Calculated properties

HSE06 with spin-orbit coupling gives Cu₂ZrTe₃ [C2/m, no. 12] a separation of the Weyl points nearest the Fermi level by HSE06 of 0.00 Å⁻¹ and a log10 of the conduction electrons per cm³ at 300 K by HSE06 of 17.6. r²SCAN predicts that Sc₂ZrTe₄ [C2/m, no. 12] has a volume of 28.7 Å³/atom. r²SCAN predicts that Ho3Tl4 [R-3] has a density of 11.84 g/cm³, an energy above competing phases of 6 meV/atom and a states at Fermi level of 0.64 per eV per atom. DD-r²SCANH with spin-orbit coupling predicts that Ga2SiTe [I-42d] has a calculated band gap of 1.30 eV. DD-r²SCANH with spin-orbit coupling gives SrZn₄O₅ [P3m1, no. 156] a calculated band gap of 2.26 eV. PBE0 gives scandium pyrogermanate [Fd3̄m, no. 227] a volume of 10.0 Å³/atom. r²SCAN predicts that the (102) ZnBeSe₂ surface [I4̄2d, no. 122] has a surface energy of 0.48 J/m2. r²SCAN gives La₂HgO₂ [I4/mmm, no. 139] an energy of formation of -2.67 eV/atom. HSE06 gives BaPb3O4 [P-62c] a calculated least direct gap of 2.95 eV, a density of 8.03 g/cm³ and an energy above competing phases of -1 meV/atom. r²SCAN gives the (100) surface of half-Heusler ScAuSn [F-43m] a work function of 3.87 eV. r²SCAN+rVV10 predicts that the (201) SnH₆S₂Cl₆ surface [P2₁3, no. 198] (remark: perhaps lowered by a distortion) has a surface energy of 0.20 J/m2. r²SCAN, of the electrons alone, at long wavelengths gives CuPt-ordered GaAlAs₂ a birefringence of 0.025 and a refractive index of 3.117. HSE06 gives CuAs₂O₆ [C2/m, no. 12] (remark: without scattering by spins) a lattice thermal conductivity along a at 300 K by the Boltzmann equation in HSE06 of 21.06 W/(m K), a lattice thermal conductivity along b at 300 K by the Boltzmann equation in HSE06 of 19.54 W/(m K), a lattice thermal conductivity along c at 300 K by the Boltzmann equation in HSE06 of 9.15 W/(m K), a mean lattice thermal conductivity with one isotope of each element at 300 K by the Boltzmann equation in HSE06 of 16.88 W/(m K) and a lattice thermal conductivity in its best direction at 300 K by the Boltzmann equation in HSE06 of 21.76 W/(m K). a photodiode's simulation (drift-diffusion, with HSE06's gap and AMSET on r²SCAN's bands) gives ilmenite-type MgSnO3 [R-3] a bandwidth-efficiency product of 0.00 GHz. r²SCAN gives Pt₂AuZn₄ [Cmmm, no. 65] a net moment of 0.00 μB/atom. r²SCAN+rVV10 gives In₄GeSb₂Te [I4̄2m, no. 121] a volume of 33.5 Å³/atom.